Calculated properties

[PBEsol on rescaled r2SCAN geometries] cubic Nb3Al in Pm-3n, #223, free-standing wire, 0.83 nm across and running along [100],, 16 atoms per repeat, as Al4Nb12: maximum magnetic moment per atomic site = 0.26 μB, lowest signed atom-resolved magnetic moment (positive along the largest moment) = -0.20 μB, sum of local magnetic moments per 16-atom cell = 0.18 μB
[r2SCAN] orthorhombic ZrSi2 in Cmcm, #63, (100) cleavage, C49 structure, axes c < a < b, a cut that shares one atomic plane's atoms between the two sides, with 1 Zr and 1 Si per cell outermost on one side and 1 Zr and 3 Si per cell on the other (remark: r2SCAN probably overstates the clean faces' magnetism; this cut was chosen for its relaxed work, and a flat one may break fewer bonds): max. atomic magnetic moment (rigid opening displacement δ = 2.6 Å) = 0.18 μB, max. atomic magnetic moment (rigid opening displacement δ = 3.6 Å) = 0.20 μB, maximum local magnetic moment at large rigid separation = 0.22 μB
[RPBE on rescaled r2SCAN geometries] hexagonal VSi2 in P6222, #180, suspended (10-11)-oriented film, 0.41 nm in thickness,, 9 atomic layers, both faces Si-terminated and cut 0.60 Å above the next Si layer: maximum magnetic moment per atomic site = 1.03 μB, lowest signed atom-resolved magnetic moment (positive along the largest moment) = -0.02 μB, sum of local magnetic moments per 11-atom cell = 1.25 μB
[r2SCAN] tetragonal Ru2Al3 in I4/mmm, #139, free-standing wire, 1.09 nm across and running along [110],, 30 atoms per repeat, as Al18Ru12 (remark: magnetic here, unlike the bulk, perhaps spuriously; functionals differ widely on its moments; its moments gain little, and may vanish with more k-points): maximum magnetic moment per atomic site = 0.25 μB, lowest signed atom-resolved magnetic moment (positive along the largest moment) = -0.18 μB, sum of local magnetic moments per 30-atom cell = 0.20 μB
[PBEsol on rescaled r2SCAN geometries] TaP in I41md, free-standing 3.04 nm thick (112) film, 28 atomic layers, unlike faces with the top one Ta-terminated (remark: functionals differ widely on its moments): maximum magnetic moment per atomic site = 0.00 μB
[PBEsol on rescaled r2SCAN geometries] NbAs in I41md, free-standing 1.13 nm thick (112) film, 10 atomic layers, unlike faces with the top one Nb-terminated, with 3.2 F atoms/nm² adsorbed in an ordered layer on the top face (remark: functionals differ widely on its moments): maximum magnetic moment per atomic site = 0.00 μB
[r2SCAN] tetragonal Al3Hf in I4/mmm, #139, free-standing wire, 0.79 nm across and running along [110],, D022 structure, 16 atoms per repeat, as Al12Hf4 (remark: magnetic here, unlike the bulk, perhaps spuriously; another spin state competes): maximum magnetic moment per atomic site = 0.08 μB, lowest signed atom-resolved magnetic moment (positive along the largest moment) = 0.00 μB, sum of local magnetic moments per 16-atom cell = 0.20 μB
[RPBE on rescaled r2SCAN geometries] cubic Cu in Fm-3m, #225, suspended (111)-oriented film, 1.24 nm in thickness,, 6 atomic layers, with 9 Cl atoms/nm² adsorbed in an ordered layer on the top face: maximum magnetic moment per atomic site = 0.00 μB
[r2SCAN] Si3N4 in P63/m, cleavage through a sheet of interstitial H in the (10-10) plane, β-Si3N4-type structure, 9.06 H per nm² or 2 per primitive cell of the plane, neutral cell, cut between atomic planes 1.24 Å apart, with Si outermost on both sides (remark: the guest affects this cut only indirectly): max. atomic magnetic moment (rigid opening displacement δ = 1.4 Å) = 0.22 μB, max. atomic magnetic moment (rigid opening displacement δ = 2.2 Å) = 0.42 μB, maximum local magnetic moment at large rigid separation = 0.46 μB
[RPBE on rescaled r2SCAN geometries] tetragonal Al3Ti in I4/mmm, #139, free-standing wire, 0.75 nm across and running along [001],, D022 structure, 24 atoms per repeat, as Al18Ti6 (remark: partly reconstructed from the ideal cut): maximum magnetic moment per atomic site = 1.24 μB, lowest signed atom-resolved magnetic moment (positive along the largest moment) = -1.18 μB, sum of local magnetic moments per 24-atom cell = 1.87 μB
[PBEsol] cubic Co in Fm-3m, #225, free-standing wire, 0.99 nm across and running along [110],, 18 atoms per repeat (remark: a lower magnetic state may have been missed): maximum magnetic moment per atomic site = 1.80 μB, lowest signed atom-resolved magnetic moment (positive along the largest moment) = 1.62 μB, sum of local magnetic moments per 18-atom cell = 30.62 μB
[r2SCAN] trigonal Cu2Al3 in P-3m1, #164, free-standing wire, 0.99 nm across and running along [10-10],, 38 atoms per repeat, as Al22Cu16 (remark: magnetic here, unlike the bulk, perhaps spuriously; another spin state competes): maximum magnetic moment per atomic site = 0.09 μB, lowest signed atom-resolved magnetic moment (positive along the largest moment) = 0.00 μB, sum of local magnetic moments per 38-atom cell = 0.52 μB
[r2SCAN] orthorhombic Ru2Si in Pnma, #62, suspended (010)-oriented film, 0.2 nm in thickness,, 1 atomic layer (remark: magnetic here, unlike the bulk, perhaps spuriously): maximum magnetic moment per atomic site = 1.93 μB, lowest signed atom-resolved magnetic moment (positive along the largest moment) = -0.11 μB, sum of local magnetic moments per 6-atom cell = 6.94 μB
[r2SCAN] tetragonal TaAs in I41md, #109, suspended (001)-oriented film, 4.1 nm in thickness,, 28 atomic layers, unlike faces with the top one Ta-terminated (remark: the relaxation wasn't fully converged; magnetic here, unlike the bulk, perhaps spuriously; its moments are unsure): maximum magnetic moment per atomic site = 0.80 μB, lowest signed atom-resolved magnetic moment (positive along the largest moment) = -0.03 μB, sum of local magnetic moments per 28-atom cell = 0.83 μB
[r2SCAN] cubic Mo in Im-3m, #229, decohesion at a (100) layer of interstitial fluorine atoms, 2.52 F per nm² or 1 per 4 primitive cells of the plane, neutral cell, cut between atomic planes 1.58 Å apart (remark: r2SCAN probably overstates the clean faces' magnetism): max. atomic magnetic moment (rigid opening displacement δ = 2.2 Å) = 0.62 μB, maximum local magnetic moment at large rigid separation = 0.72 μB